compound & space group & system & functional & remark & result \\
\hline
cubic IrInBi & F$\bar{4}$3m, no. 216 & silicon at the bismuth position, 1 in every 8 substituted & SevenNet-l3i5 (machine-learned potential) & - & energy of substitution 0.00 eV \\
L12 AuCu$_{3}$ & Pm$\bar{3}$m, no. 221 & - & revPBE & doubtful & ⟨v$_{F}$⟩ 8.711 10⁵ m/s \\
monoclinic CaCdF$_{4}$(100) surface & C2/m, no. 12 & 18.7 Å slab & HSE06@PBE & - & computed band gap 6.47 eV \\
triclinic Al$_{3}$Ga$_{3}$PN$_{5}$ & P1, no. 1 & - & SevenNet-l3i5 (machine-learned potential) & - & G$_{VRH}$ 71.46 GPa; polycrystalline Young's modulus (Hill) 184.6 GPa; frequency of the highest optical mode at Γ in the computed cell 652.0 cm^-1; energy of mixing ΔE$_{mix}$ (reference states: Ga$_{6}$PN$_{5}$ and Al$_{6}$PN$_{5}$, both in space group Cm) 1.481 meV per atom; ν (Hill average) 0.291; hardness (Vickers, empirical estimate) 10.79 GPa \\
hexagonal ordered W$_{0.5}$Mo$_{0.5}$Te$_{2}$ & P$\bar{6}$m2, no. 187 & arsenic at the tellurium position (next to 3 W), 1 in every 16 substituted & rVV10 & - & energy of substitution 0.53 eV \\
orthorhombic CaPtGa & Pnma, no. 62 & - & r2SCAN+rVV10+SOC & - & average DOS within approximately ±0.4 eV of the Fermi level 0.502 states/eV per atom \\
tetragonal PdNi$_{2}$(101) surface & I4/mmm, no. 139 & 7.7 Å slab & MACE-MPA-0 (machine-learned potential) & - & surface energy σ 2.02 J m⁻² \\
orthorhombic In$_{2}$GaAsSb$_{2}$(010) surface & Imm2, no. 44 & 20.2 Å slab & SCAN & doubtful: the k-points may have missed a band edge, or a crossing of bands & electron affinity (EA) 4.60 eV \\
orthorhombic W$_{2}$MoSi$_{6}$ & C222, no. 21 & - & r²SCAN & doubtful: it includes the strain energy of another functional's geometry & ΔH$_{f}$ -0.30 eV atom⁻¹ \\
trigonal Sr$_{3}$TaNb$_{2}$O$_{9}$ & P$\bar{3}$m1, no. 164 & - & MACE-MPA-0 (machine-learned potential) & - & cell volume per atom 13.5 Å3/atom \\
CdCl2-type NiI$_{2}$ & - & two-dimensional crystal, 2 layers thick & PBE+D3(BJ) & not the ground state & magnetization M 0.67 μ_B/atom \\
cubic TaRuSb & F$\bar{4}$3m, no. 216 & cobalt at the ruthenium position, 1 in every 8 substituted & MACE-MPA-0 (machine-learned potential) & - & energy of substitution 0.57 eV \\